Computed values

DFT (PBE) run on tetragonal Al₂LuLaO₆ (space group No. 121) finished: softest optical mode frequency at q = 0 (negative if unstable) = -152.3 cm-1
PET-OMat-S (machine-learned potential) run on Au3In2Ag (space group C2/m) finished: softest optical mode frequency at q = 0 (negative if unstable) = -27.85 cm-1
PBE+D3(BJ) run on hcp Mg (space group P63/mmc) finished: softest optical mode frequency at q = 0 (negative if unstable) = 137.3 cm-1
SevenNet-l3i5+D3(BJ) (machine-learned potential) run on orthorhombic Ti₂HfBa₃O₉ (space group No. 38) finished: softest optical mode frequency at q = 0 (negative if unstable) = 80.51 cm-1
PET-MAD-S 1.6 (machine-learned potential) run on trigonal ZrHfCN (space group No. 156) finished: softest optical mode frequency at q = 0 (negative if unstable) = 151.3 cm-1
PET-OMat-S (machine-learned potential) run on Cu6S2HCl (space group C2) finished: softest optical mode frequency at q = 0 (negative if unstable) = 40.60 cm-1
DFT (PBEsol) run on ZrSi (space group Cmmm) finished: softest optical mode frequency at q = 0 (negative if unstable) = 109.9 cm-1
DFT (PBEsol) run on CdF₂ (cadmium(II) fluoride), nanosheet finished: softest optical mode frequency at q = 0 (negative if unstable) = 243.3 cm-1
PET-OMat-S (machine-learned potential) run on CoMgCr4O8 (space group F-43m) (remark: not the ground state) finished: softest optical mode frequency at q = 0 (negative if unstable) = 199.6 cm-1
DFT (PBEsol) run on MgHgSeTe (space group P3m1) finished: softest optical mode frequency at q = 0 (negative if unstable) = 25.84 cm-1
DFT-LDA run on rhombohedral Al₇P₆As (space group No. 160) finished: softest optical mode frequency at q = 0 (negative if unstable) = 51.83 cm-1
PBE+D3(BJ) run on InGaS2 (space group P-6m2), on the lattice of InGaSe2 finished: softest optical mode frequency at q = 0 (negative if unstable) = 18.79 cm-1
PBE+D3(BJ) run on InGaSeTe (space group P-6m2), +1% biaxial strain in the (0001) plane (remark: doubtful: differences from other cells or methods may come from unequal k-meshes, smearings or other settings) finished: softest optical mode frequency at q = 0 (negative if unstable) = 18.26 cm-1
PET-OMat-S (machine-learned potential) run on trigonal TaZr₂N₃ (space group No. 164) finished: softest optical mode frequency at q = 0 (negative if unstable) = 106.5 cm-1
SevenNet-l3i5 (machine-learned potential) run on monoclinic MgSe₂O₅ (magnesium diselenite) (space group No. 15) finished: softest optical mode frequency at q = 0 (negative if unstable) = 66.61 cm-1
DFT (PBE) run on cubic Ge₃C₅ (space group No. 215), at the lattice parameters of Si₃C₅ finished: softest optical mode frequency at q = 0 (negative if unstable) = 231.6 cm-1
r2SCAN meta-GGA run on rhombohedral Al₃In₂P₂As₃ (space group No. 160), under an applied pressure of 2 GPa finished: softest optical mode frequency at q = 0 (negative if unstable) = 40.80 cm-1
DFT (PBE) run on MgAg2In (space group Fm-3m) finished: softest optical mode frequency at q = 0 (negative if unstable) = 81.54 cm-1
MACE-MPA-0 (machine-learned potential) run on layered lithium niobite, ε_biax = +1% in the (0001) plane finished: softest optical mode frequency at q = 0 (negative if unstable) = 61.39 cm-1
MACE-MPA-0 (machine-learned potential) run on orthorhombic GaCu₃Ni₃Li (space group No. 38) finished: softest optical mode frequency at q = 0 (negative if unstable) = 100.1 cm-1
r2SCAN meta-GGA run on cubic NbLi₃S₄ (space group No. 215) finished: softest optical mode frequency at q = 0 (negative if unstable) = 93.51 cm-1
SevenNet-l3i5 (machine-learned potential) run on orthorhombic TiTa₂HfO₈ (space group No. 65) finished: softest optical mode frequency at q = 0 (negative if unstable) = 76.38 cm-1
rigid-ion Morse (force field) run on tetragonal BTO (space group No. 99), under an applied pressure of 2.5 GPa (remark: doubtful) finished: softest optical mode frequency at q = 0 (negative if unstable) = 196.4 cm-1
DFT (PBE) run on Ga4PAs2Sb (space group I-42m) finished: softest optical mode frequency at q = 0 (negative if unstable) = 74.68 cm-1
GFN1-xTB (tight binding) run on monoclinic Ga₂InP₃ (space group No. 9) finished: softest optical mode frequency at q = 0 (negative if unstable) = 61.60 cm-1
rigid-ion Morse (force field) run on rhombohedral AlZnScO₄ (space group No. 160), ε_biax = -1% in the (0001) plane finished: softest optical mode frequency at q = 0 (negative if unstable) = 126.8 cm-1
DFT (PBE) run on tetragonal SrC2 (space group I4/mmm), +1% uniaxial strain along [001] finished: softest optical mode frequency at q = 0 (negative if unstable) = 187.5 cm-1
DFT (PBE) run on In2PAs (space group P-4m2), at 4 GPa finished: softest optical mode frequency at q = 0 (negative if unstable) = 52.51 cm-1
PBEsol+D3(BJ) run on CdI2-type magnesium dichloride, ε_biax = +1.5% in the (0001) plane finished: softest optical mode frequency at q = 0 (negative if unstable) = 171.7 cm-1
DFT (PBE) run on monoclinic Nb₃TaAs₂P₂ (space group No. 8) finished: softest optical mode frequency at q = 0 (negative if unstable) = 127.0 cm-1
PET-OMat-S (machine-learned potential) run on cubic SnPdCu₂ (space group No. 216) finished: softest optical mode frequency at q = 0 (negative if unstable) = 114.2 cm-1
PET-OMAD-S (machine-learned potential) run on rhombohedral GaInAsBi (space group No. 160), at the lattice parameters of GaInAsSb finished: softest optical mode frequency at q = 0 (negative if unstable) = 28.13 cm-1